At the HSE06 level, a (100)-oriented HfCo4As2 surface in P4_2/mnm, tetragonal (3.5 Å thick layer) (remark: doubtful) shows a vacuum work function of 4.68 eV.

According to r²SCAN, a neutral vacant Ni site (VNi) in CrPtPdNi in F222, orthorhombic (vs. pure elements, 32 atoms/cell) (remark: doubtful: it includes the strain energy of another functional's geometry) has a ΔE_f of 0.84 eV.

At the PBEsol+DMFT level, a (110)-oriented MgSc3Pd2 surface in P4/mmm, tetragonal (7.1 Å thick layer) shows a largest local d moment surviving at long times in the paramagnet of 0.000 μB, a maximum instantaneous local moment of a d shell of 0.764 μB and a m*/m_band of 1.002.

At the optB88-vdW level, C14 Laves phase ScTc2 in P63/mmc shows a density of electronic states g(E) within roughly 0.4 eV on either side of the Fermi level of 0.952 states/eV per atom.

According to HSE06, a (100)-oriented trirutile Ta2VO6 surface (7.1 Å thick layer) (remark: not the ground state) has a calculated bandgap of 1.33 eV.

According to r²SCAN, Ge substituting for C (next to 6 V) in NbVC in P3m1 (1 in 12) has a density of electronic states g(E) within roughly 0.4 eV on either side of the Fermi level of 0.586 states/eV per atom.

According to PBEsol, a (100)-oriented RbCuO2 surface in Cmcm, orthorhombic (12.1 Å thick layer) has an ionization potential (IP) of 3.59 eV.

At the PET-MAD-S 1.6 (machine-learned potential) level, La2IrPd in P2_1/m, monoclinic shows a mean atomic volume of 24.1 Å3/atom.

According to PBEsol, VCr in Fd-3m, cubic has a formation energy per atom of -0.06 eV atom⁻¹.

At the LDA level, a (100)-oriented Sr2NiO3Cl surface in P4/nmm, tetragonal (5.7 Å thick layer) shows a vacuum work function of 4.30 eV.

According to PET-OMat-S (machine-learned potential), Li10ZnAgCu2 in C2, monoclinic has a modulus of rigidity (Hill average) of 9.23 GPa, a Young's modulus E in the Hill approximation of 24.93 GPa, a largest normal-mode wavenumber at the simulation cell's Brillouin-zone center of 418.0 cm⁻¹, an excess enthalpy over a mechanical mixture of Imm2 Li5AgCu and Imm2 Li5ZnCu of -1.542 meV atom⁻¹, a Poisson's ratio (Voigt–Reuss–Hill average) of 0.350 and a longitudinal sound speed in the polycrystalline material of 3.765 km s⁻¹.

At the PET-OMat-S (machine-learned potential) level, a neutral Zn interstitial in Ba3Mg2Zn in P4/mmm (24-atom cell, from the pure elements) shows a ΔE_f of 0.47 eV.

At the HSE06 level, a N-on-O substitution (NO) in Sr3AlO4H in I4/mcm, tetragonal (substitution level 1/16) (remark: doubtful) shows a calculated largest E_g near the Fermi energy of 2.804 eV.

According to HSE12, CoAuCu4Sn6 in C2/m, monoclinic has a density of electronic states g(E) within roughly 0.4 eV on either side of the Fermi level of 0.273 states/eV per atom.

At the BEEF-vdW level, BaZn2Sb2 in P4/nmm, tetragonal (remark: doubtful) shows a density of electronic states g(E) within roughly 0.2 eV on either side of the Fermi level of 0.354 states/eV per atom.

According to HSE06, a Si-on-Ge substitution (SiGe) (7-fold site) in Y2PtAl6Ge4 in R-3m, rhombohedral (substitution level 1/16) has a density of electronic states g(E) within roughly 0.4 eV on either side of the Fermi level of 0.184 states/eV per atom.

At the r²SCAN level, a Zn-on-Cu substitution (ZnCu) in Rh2CuAl in Fm-3m, cubic (substitution level 1/8) shows an energy of substitution of -1.21 eV.

According to r²SCAN, Pb substituting for In in InGa2As3 in P1 (1 in 6) has a cell parameter a of 5.846 Å, a unit-cell edge length b of 7.134 Å, a lattice parameter c of 8.266 Å, an avg. dopant–NN distance (4 neighbors) of 2.756 Å and a volume change per atom of 1.594 %.

At the MS0 level, Cr3Ni in Pm-3n, cubic shows a density of electronic states g(E) within roughly 0.4 eV on either side of the Fermi level of 1.358 states/eV per atom.

According to r²SCAN, CdSe in Fm-3m has a density of electronic states g(E) within roughly 0.4 eV on either side of the Fermi level of 0.275 states/eV per atom.

According to PBEsol+DMFT, Mg4NiO5 in C2/m has a largest local d moment surviving at long times in the paramagnet of 1.885 μB and a maximum instantaneous local moment of a d shell of 1.914 μB.

At the r²SCAN level, a (010)-oriented MgHgS2 surface in Cm, monoclinic (4.1 Å thick layer) shows a surface energy per unit area of 0.38 J/m2.

At the SevenNet-l3i5 (machine-learned potential) level, NbW2CrN2 in P4mm, tetragonal shows a mean atomic volume of 12.0 Å3/atom.

According to PET-OMAD-S (machine-learned potential), Ag6Cd2HgSn3S6Se6 in P1, triclinic has a compression modulus of 51 GPa.